DFT results

## β-Si3N4 (P63/m), Re on Si's site, charge +1, spin 1, about Cs symmetry, nucleus: Si with 4 N at 1.71 to 1.75 Å, 3.15 Å from the atom with the most spin
HSE06 results
net spin within the atom's Voronoi cell: 0.009 electrons
s-orbital spin population in the atom's PAW sphere: 0.002 electrons
l = 1 component of the spin population in the atom's PAW sphere: 0.006 electrons
integrated d spin density inside the atomic PAW sphere: 0.002 electrons